According to r2SCAN+rVV10, the ligand transfer F* + Sn(acac)2 → acac* + SnF(acac), which hands acac to the added Hf atom (originally bonded to 6 F) on HfF₄(100) with one added HfF₄ unit (1.52 nm² cell) has a length of the new O-Hf bond in the product of 2.04 Å.